| Crystal | System | Theory | Remark | ΔE‡ (from the adsorbed state) [eV] | E_TS relative to separated reactants [eV] | Reverse barrier from the adsorbed products [eV] | Overall energy barrier including desorption (largest rise from any state to a later one) [eV] |
|---|---|---|---|---|---|---|---|
| Si(100)-(2×1) with each dimer carrying NH2 on one atom and H on the other, NH2 always on the same side of the row | reaction N-H* + SiMe3(NMe2) → N-SiMe3* + HNMe2 (first ligand exchange), 1.18 nm² cell | rev-vdW-DF2//r2SCAN+rVV10 | r2SCAN+rVV10 missed its lab check on barriers | 1.19 | 0.70 | 1.40 | 1.19 |